Computed values

| compound | symmetry | method | remark | result |
|---|---|---|---|---|
| trigonal SmCaCsCl$_{6}$ | P-31c, trigonal | HSE06 | 4f levels left out | computed E$_{g}$^dir 6.83 eV |
| tetragonal AuNa$_{6}$Br$_{8}$ | I4/mmm, tetragonal | r2SCAN+rVV10 | - | computed E$_{g}$^dir 0.71 eV; computed E$_{g}$^SOC 0.66 eV |
| Na4LiAt5 | R-3m | HSE06 | - | computed E$_{g}$^dir 3.43 eV; computed E$_{g}$^SOC 2.43 eV; computed minimum direct band gap with spin-orbit coupling 2.43 eV |
| tetragonal BiAg$_{2}$LaO$_{2}$S$_{2}$ | P4mm, tetragonal | r2SCAN | - | computed E$_{g}$^dir 1.12 eV; computed E$_{g}$^SOC 0.85 eV |
| monoclinic YKRb$_{2}$F$_{6}$ | - | r2SCAN | - | computed E$_{g}$^dir 7.38 eV |
| monoclinic MgCuAg$_{2}$F$_{6}$ | P2$_{1}$/c, monoclinic | HSE06 | - | computed E$_{g}$^dir 3.91 eV |
| trigonal Hf$_{2}$CN$_{4}$ | P-3m1, trigonal | GW (G0W0@r2SCAN) | - | computed E$_{g}$^dir 4.05 eV; QP weight at the VBM 0.78; quasiparticle weight at the conduction band minimum 0.81; computed E$_{g}$^SOC 3.73 eV; computed minimum direct band gap with spin-orbit coupling 4.02 eV |
| K2PmDyS4 | P2/m | HSE06 | 4f levels left out | computed E$_{g}$^dir 3.14 eV |
| triclinic Mn$_{2}$Li$_{2}$OF$_{6}$ | P-1, triclinic | r2SCAN+U | - | computed E$_{g}$^dir 1.85 eV |
| orthorhombic GdBaLiS$_{3}$ | Cmcm, orthorhombic | HSE06 | - | computed E$_{g}$^dir 2.77 eV |
| monoclinic VMn$_{2}$Tl$_{2}$Se$_{4}$ | C2/m, monoclinic | HSE06 | - | computed E$_{g}$^dir 2.22 eV; computed E$_{g}$^SOC 1.54 eV |
| monoclinic RuSr$_{2}$LiO$_{6}$ | P2$_{1}$/c, monoclinic | HSE06 | - | computed E$_{g}$^dir 1.01 eV |
| monoclinic Np$_{3}$RbO$_{9}$ | Pm, monoclinic | HSE06 | - | computed E$_{g}$^dir 2.60 eV |
| orthorhombic Ba$_{2}$CoSe$_{2}$O$_{6}$Cl$_{2}$ | Pnnm, orthorhombic | HSE06 | - | computed E$_{g}$^dir 4.88 eV |
| monoclinic Y$_{7}$LaO$_{12}$ | C2/c, monoclinic | HSE06 | - | computed E$_{g}$^dir 5.61 eV; computed E$_{g}$^SOC 5.55 eV |
| triclinic PdBi$_{14}$Br$_{16}$ | P-1, triclinic | HSE06 | - | computed E$_{g}$^dir 1.55 eV; computed E$_{g}$^SOC 1.13 eV; computed minimum direct band gap with spin-orbit coupling 1.14 eV |
| monoclinic C$_{2}$H$_{4}$K$_{2}$N$_{2}$O$_{5}$ | P2$_{1}$/c, monoclinic | HSE06 | - | computed E$_{g}$^dir 4.52 eV; computed E$_{g}$^SOC 4.50 eV |
| La10S19 | P42/n | HSE06 | - | computed E$_{g}$^dir 1.39 eV; computed E$_{g}$^SOC 1.39 eV |
| monoclinic C$_{14}$H$_{18}$MgO | C2/c, monoclinic | HSE06 | - | computed E$_{g}$^dir 5.08 eV; computed E$_{g}$^SOC 5.01 eV |
| C₆H₇AgN₂O₂S | P2₁/c, #14 | r2SCAN+rVV10 | - | computed E$_{g}$^dir 3.20 eV |
| rhombohedral ZnHg$_{4}$Te$_{5}$ | R3m, rhombohedral | HSE06 | - | computed E$_{g}$^dir 0.23 eV; computed E$_{g}$^SOC 0.00 eV |
| BiNiIO6 | P-31c | HSE06 | - | computed E$_{g}$^dir 3.20 eV; computed E$_{g}$^SOC 2.83 eV |
| triclinic Al$_{10}$Sr$_{5}$Si$_{14}$O$_{48}$ | P1, triclinic | HSE06 | - | computed E$_{g}$^dir 6.12 eV; computed E$_{g}$^SOC 6.13 eV |
| Rb2LiYbCl6 | Fm-3m | HSE06 | - | computed E$_{g}$^dir 3.56 eV |